Calculated properties

Calculations on H diffusion along the (10-12)[1-210] symmetric tilt grain boundary in hcp Ru with RPBE (remark: the same calculation in r2SCAN missed its lab check) yield a H_i migration barrier, [1-210] direction of 0.27 eV and a H_i migration barrier, [10-1-1] direction of 0.71 eV.
With RPBE//rev-vdW-DF2, we obtain for Al(CH3CH(CH2)CH3)(MeCp) adsorbed on Al-terminated D023-ZrAl3(110) (remark: the same calculation in rev-vdW-DF2 missed its lab check; some starts fell apart, so it may be short-lived) a formation energy (reference species: Al(s), CH4(g), H2(g)) of 10.22 eV.
With ωB97M-V/C-PCM//B3LYP-D4, we obtain for the aqueous cleavage of the Si-O bond of SiF3-OSiH3 (a cluster model of SiO2) by H3PO4 (4 further explicit waters, etchant at 1 mol/L, associative path) (remark: this method missed its lab check; in ωB97M-V/SMD it lies below a neighboring minimum, so is no barrier from that side) a free energy of the H-transfer transition state TS3 relative to the isolated reactants at 25 °C of 22.9 kJ/mol.
With r²SCAN ΔSCF on r²SCAN+rVV10 geometries, we obtain for an F atom (bonded to C; F-C 1.35 Å) of intact adsorbed hexafluorobutadiene on fluorinated (-111) face of monoclinic-phase HfO2 carrying 18.3 fluorine atoms per square nanometer (surface coverage 0.76 nm⁻²) (remark: its lab check passed, but had no case like this; the surface is metastable, as it has a lower form) a F 1s core ionization energy (relative to the vacuum level of the surface with no adsorbate, calibrated using one experimental peak) of 693.07 eV.
Calculations on the HfSe2/CdCl2 heterostructure (HfSe2 bottom, CdCl2 top), layers parallel, midway between AbC AbC and AbC BcA stacking (stacking listed bottom to top, anions in uppercase, layers strained to a common in-plane lattice constant) with r²SCAN+rVV10 (remark: not checked against measurements) yield a ΔE relative to AbC AbC stacking of 16.03 meV per unit cell, a vertical distance between the nearest atomic planes of adjacent layers of 3.224 Å and a potential step ΔV (upper minus lower vacuum) of 49.2 mV.
Calculations on an O–vacancy defect pair (O_i–V_Ge) in alpha-germanium (μ_tot(q = 0) = 0 μB, μ_tot(q = -1) = 1 μB) with hybrid DFT (HSE06) (remark: such energies were too low in their lab check) yield a vertical emission energy for radiative capture of an electron by the defect in charge state 0 of 0.35 eV, a vertical optical ionization energy, electron to the conduction band, initial charge state -1 of 0.57 eV, a vertical luminescence energy for valence-band hole capture, initial defect charge -1 of 0.22 eV and a vertical optical ionization energy, hole to the valence band, initial charge state 0 of 0.44 eV.
Calculations on a Mg–Hf defect pair (Mg_Zr–Hf_Zr) in monoclinic zirconia (P21/c) (charge -1, spin 1/2, about C1 symmetry, nucleus: Zr with 7 O at 2.05 to 2.26 Å, 4.73 Å from the atom with the most spin) with hybrid DFT (HSE06) (remark: this charge is never the stable one; the isotropic part lacks core polarization) yield a ⁹¹Zr anisotropic hyperfine coupling constant b (A∥ = a + 2b) of -0.78 MHz.
Calculations on a La–La defect pair (La_Hf–La_Hf) in hafnium silicate (HfSiO4) (I41/amd) (charge -1, spin 1/2, about C2h symmetry, nucleus: O with 1 Si at 1.60 Å, 1 Hf at 2.09 Å and 1 La at 2.50 Å, 2.47 Å from the atom with the most spin, mean of 2 alike) with PBEsol on HSE06 geometries (remark: the sign means little, as η is near 1) yield a ¹⁷O quadrupole coupling constant of 2.66 MHz.
Calculations on the reaction CH3* + H* → CH4(g) (recombinative desorption) at two bonded surface atoms (Ga-CH3 and As-H) on otherwise bare GaAs(110) with its in-plane lattice constants changed by −1.5% (1.31 nm² surface cell) with rev-vdW-DF2//r²SCAN+rVV10 (remark: r2SCAN+rVV10 missed its lab check on barriers; a higher saddle may lie on the way) yield an Ea of 1.42 eV and an Ea,rev (from adsorbed products) of 1.89 eV.
Calculations on the band of the C-C stretch of CH bonded to two C and Ru (mixed with the bend of CH bonded to two C and Ru; the lower in wavenumber of 2 such; 5 modes per cell) at the reacting site after the step Ru(EtCp)2 → C14H17Ru* + H* (Ru(EtCp)2 dissociates at a C-H bond of an ethyl's CH3) on bare Ir(111) (1.0 nm² cell) with DFT (PBEsol) (remark: such values missed their lab check in r2SCAN+rVV10; the product may have lower forms) yield an intensity-weighted ⟨ν̃_harm⟩ of 1359 cm⁻¹.
Calculations on wurtzite AlN co-doped with Mg (8.33% of cation sites) and Si (8.33% of cation sites) ((0001) film, -3% biaxial strain, one Al40Mg4Si4N48 SQS, lowest-barrier unconstrained switching path found, 48 f.u.) with r²SCAN+rVV10 (remark: not checked against measurements) yield an activation barrier for ferroelectric switching of 92.8 meV per formula unit.
With LDA + Landauer transport, we obtain for cobalt at the (001) twist boundary (Σ5) of fcc copper (occupying Cu lattice sites, 3.13 solutes per nm²) (remark: the same calculation in r2SCAN missed its lab check on pure metals' clean boundaries; the functionals differ widely on the added resistance; what a magnetic solute adds depends strongly on the functional; may not be converged) a ΔγGB (specific resistance change from the clean GB) of 0.235 fΩ m², an AR of 0.395 fΩ m², a mean electron reflectance of 30.5 % and a conductance per area from the Landauer formula of 0.7715 ×10¹⁵ S/m².
With CCSD(T) with measured sublimation enthalpies and rev-vdW-DF2's formation energy of the solid, we obtain for the reaction 21/2 [AlH(CH3)2]2(g) + 9/4 [CuCl]4(g) → Cu9Al4(s) + 8 Al(CH3)3(g) + 9 Al(CH3)2Cl(g) + 21/2 H2(g) a reaction enthalpy at 298 K of -5.16 eV.
With DFT (r2SCAN), we obtain for an O atom (bonded to 1 In and 3 Zn; 3.48 Å from the defect) at an O vacancy with one H 2.6 Å away (charge -1; as H on metal; the missing O was bonded to 3 In and 1 Zn; the metals nearest to the vacant site are In at 1.8 Å, Zn at 2.3 Å, In at 2.3 Å, In at 2.6 Å and Zn at 2.8 Å) in amorphous oxide with a metal composition of In:Ga:Zn = 2:1:3 (remark: such values missed their lab check; a learned potential made the glass; it may ionize in a larger cell; metals trap two of the electrons, and in HSE06 such forms are almost never as stable as charge +1) a ¹⁷O quadrupolar coupling constant C_Q of -2.52 MHz and an asymmetry parameter η of the electric field gradient tensor of 0.31.
With ωB97M-V/SMD//B3LYP-D4 with no outer waters, we obtain for [Cu(C4H4O5)(H2O)3]⁻ in aqueous solution (roughly seesaw, singlet, ligand bound by 1 carboxyl O, protonated at alcohol O; ligand, in any protonation state: L-malate) an intrinsic atomic orbital (IAO) charge of the Cu atom of 0.72 e, an intrinsic atomic orbital charge on the L-malate ligand of -1.71 e, a mean IAO partial charge on the H₂O ligands of 0.00 e and a max q_IAO(H) of 0.436 e.
With PW6B95-D3(BJ)//ωB97X-D3(BJ), we obtain for the gas-phase silylation reaction Mo(N(CH3)2)4 + Si2H6 → Mo(N(CH3)2)3(SiH3) + SiH3N(CH3)2 (remark: not checked against measurements; a ground state's spin is unsure) a reaction enthalpy ΔHr (298 K) of 10.8 kJ/mol.
With hybrid DFT (HSE06), we obtain for an O atom (bonded to 1 H at 0.98 Å and 1 Si at 1.64 Å with an angle of 112°; bonded to the added H; 1.5 Å into the amorphous SiO2 from the interface) at an O vacancy with added H (charge -1; 0.8 Å into the amorphous SiO2 from the interface) in a stack of 4H-SiC(11-20)/SiO2 interface structure (remark: one small model of the interface; its carriers may lie in a trap of the stack's own; the passivant doesn't stay bonded at the defect) an O IAO charge (ground state) of -0.85 e.
With rev-vdW-DF2, we obtain for an ordered monolayer of the phosphonic acid C4H11O3P (R-PO(OH)2 → RPO3H* + ½ H2, R = butyl) on bare CoSi2(111), ending in a Si-Co-Si trilayer (areal density 3.28 nm⁻², 2-molecule supercell) (remark: not checked against measurements) a work function Φ of the uncoated substrate of 5.32 eV.
Calculations on a Na–B defect pair (Na_Mg–B_Mg) in rocksalt magnesium oxide (charge -1, spin 1/2, about Cs symmetry, nucleus: O with 1 B at 1.57 Å and 5 Mg at 2.08 to 2.32 Å, 1.57 Å from the atom with the most spin) with PBEsol on HSE06 geometries yield a ¹⁷O Fermi contact term of -75.7 MHz, a ¹⁷O dipolar hyperfine coupling T (A∥ = a_iso + 2T) of -4.13 MHz, a ¹⁷O quadrupole coupling constant of -4.23 MHz and a Voronoi spin population of the atom of 0.037 electrons.
Calculations on Si-site Be (Be_Si) in trimolybdenum silicide (Mo3Si) (Pm-3n) (chemical-potential range limited by precipitation of the pure elements or by vacancies forming spontaneously, without other compounds as competing phases) with RPBE on r²SCAN geometries (remark: not checked against measurements) yield a Be impurity formation energy in the Mo-rich limit, referenced to bulk Be of -0.39 eV and a Be impurity formation energy in the Si-rich limit, referenced to bulk Be of 0.84 eV.
With optB88-vdW//rev-vdW-DF2, we obtain for the reaction MoO2(acac)2* → MoO(acac)2* + O* on Mo(111) (acac: acetylacetonate) (remark: this method puts whole depositions too far uphill) a surface reaction energy ΔE, each adsorbate in its own cell of -0.79 eV.
Calculations on polar orthorhombic (Pca21) ZrO2 with Al on 3.12% of the cation sites and Cl on 1.56% of the anion sites (fully relaxed Zr31AlO63Cl supercell, one special quasi-random structure) with DFT (r2SCAN) (remark: not checked against measurements) yield a mean high-frequency relative permittivity of 4.99.
With TASK on r²SCAN+rVV10 geometries, we obtain for 2H-MoS2 (space group P63/mmc) with Br replacing 1.56% of the S atoms (5.8×10²⁰ cm⁻³) (bulk, supercell with neutral dopants, fixed undoped r2SCAN+rVV10 lattice, Wyckoff site symmetry m, spin-orbit coupling omitted) (remark: not checked against measurements; another form is close in energy, and other methods may prefer it) a shift of the valence band maximum on doping, referenced to the host atomic cores of -0.010 eV, a Bloch spectral weight of the VB edge of 99 %, a Br contribution to the valence band maximum of 0.2 %, a spin splitting at the top of the valence band (E_minority − E_majority) of 0.021 eV, a ΔE_CBM (doped minus undoped, host cores aligned) of -0.020 eV and a remaining spectral weight at the bottom of the conduction band of 70 %.
Calculations on the nearest metal to an H on metal at interstitial H (charge -1) in amorphous oxide with a metal composition of In:Ga:Zn = 1:3:2 with HSE06 on r²SCAN geometries (remark: such values missed their lab check; a learned potential made the glass; some sites aren't minima in HSE06; some sites include a lasting rearrangement of the glass; most sites probably have a lower form) yield a mean absolute ⁶⁷Zn NQCC (C_Q) across 14 sites where that atom is Zn of 22.9 MHz, a smallest absolute ⁶⁷Zn quadrupole coupling constant C_Q among 14 sites occupied by Zn of 6.6 MHz, a highest absolute value of C_Q(⁶⁷Zn) across 14 Zn-occupied sites of 37.6 MHz, a standard deviation (1σ) of the magnitude of the ⁶⁷Zn quadrupolar coupling constant C_Q over 14 Zn sites of 9.2 MHz, a magnitude of the ⁶⁷Zn quadrupole coupling constant C_Q (e²qQ/h), mean of 11 sites bonded to 3 O and 1 H of 23.4 MHz and a magnitude of the ⁶⁷Zn quadrupole coupling constant C_Q (e²qQ/h), mean of 3 sites bonded to 4 O and 1 H of 21.3 MHz.
With r²SCAN with half a core hole, we obtain for an O atom (neighbours Ga at 1.88 Å (which has 4 O), Zn at 2.14 Å (4 O), In at 2.14 Å (5 O), In at 2.18 Å (6 O); 2.6 Å from the defect) at an O vacancy (charge 0; the missing O was bonded to 2 In and 2 Zn; nearest metals Zn at 1.4 Å, Zn at 1.5 Å, In at 2.4 Å, In at 2.6 Å and Zn at 3.6 Å) in amorphous oxide with a metal composition of In:Ga:Zn = 3:1:1 (remark: such values missed their lab check; a learned potential made the glass) a shift in the O K-edge absorption threshold with respect to the same atom without the defect of -0.59 eV and a shift in the center of gravity of the O K-edge absorption relative to the same atom without the defect of -0.18 eV.
Calculations on silicon solute at the Σ9 (221)[1-10] coincidence-site-lattice symmetric tilt boundary in bcc tungsten (W-site substitution at the loosest site, GB area per solute 0.90 nm²) with DFT (r2SCAN) (remark: this method missed its lab check) yield a segregation energy relative to a substitutional site in bulk W (negative = favorable segregation) of 0.01 eV.
With DFT (r2SCAN), we obtain for an O atom (bonded to 1 In and 2 Ga; 2.47 Å from the defect) at an O vacancy (charge +2; the missing O was bonded to 2 In and 2 Ga; nearest metals Ga at 2.3 Å, In at 2.4 Å, Ga at 2.4 Å, In at 2.4 Å and Ga at 3.3 Å) in amorphous indium gallium oxide with an atomic In:Ga ratio of 1:2 (remark: such values missed their lab check; a learned potential made the glass) a ¹⁷O quadrupolar coupling constant C_Q of 5.39 MHz and an asymmetry parameter η of the electric field gradient tensor of 0.39.
With DFT (r2SCAN), we obtain for a H–H defect pair (H_i–H_i) in zincblende zinc sulfide (charge 0, D2d symmetry, atom: the other of the defect's two H, with 1 H as neighbours) an Einstein wavenumber ν̃_E in the stiffest direction with the remaining atoms held fixed of 3048 cm⁻¹, a single-atom vibrational frequency along the axis of intermediate stiffness with all other atoms frozen of 696 cm⁻¹ and a lowest vibrational wavenumber from the single-atom partial Hessian (all other atoms frozen) of 374 cm⁻¹.
Calculations on the reaction SiH3CH3* → CH3* + SiH3* on Ni/Si-terminated NiSi(111) precovered with 1.9 dmap per nm² (1.54 nm² cell, dmap: 1-dimethylamino-2-propoxide) with harmonic transition-state theory on RPBE//rev-vdW-DF2 (remark: the layer has a lower arrangement that the search missed; a lower path, on which other bonds change too, may exist) yield a 300 °C reverse rate constant per site at unit coverages, log10(k/s⁻¹) of -19.4 and a decadic logarithm of the reactive sticking coefficient at 300 °C in the absence of blocking by the layer of -28.6.
With r²SCAN+rVV10, we obtain for Si_1 on Re(0001) (remark: not checked against measurements) an adsorption energy relative to the free atom (negative = bound) of -5.521 eV.
Calculations on gaseous TaCl(OEt) (name: chloro(ethoxo)tantalum) with G0W0@ωB97X-D3(BJ)//ωB97X-D3(BJ) (remark: not checked against measurements; a ground state's spin is unsure; spin-contaminated) yield an ionization energy of occupied level 1, counted from the highest, degenerate levels grouped of 7.1 eV, an ionization energy of occupied level 2, counted from the highest, degenerate levels grouped of 7.7 eV, an ionization energy of occupied level 3, counted from the highest, degenerate levels grouped of 7.8 eV, an ionization energy of occupied level 4, counted from the highest, degenerate levels grouped of 11.6 eV, an ionization energy of occupied level 5, counted from the highest, degenerate levels grouped of 12.1 eV and an ionization energy of occupied level 6, counted from the highest, degenerate levels grouped of 12.2 eV.
With r²SCAN+rVV10, we obtain for Co substituting for Cu at the coincidence interface of Al-terminated θ-CuAl2(001) with two sheets of graphene (most stable site, one solute atom per 1.08 nm², matched at 3:20 surface cells, rotated by 15°, graphene strained by 3.5% and -0.4%) (remark: an idealized interface, with no sites tried inside the graphene) a r_min(Co–Al) measured from the solute of 2.37 Å, a r_min(Co–Cu) measured from the solute of 2.41 Å and a Voronoi volume of the Co solute of 11.8 Å3.